We ran DFT (PBEsol) on tetragonal Pb$_3$SnGe$_4$ in No. 121 and found that its cell volume per atom is 30.8 Å3/atom.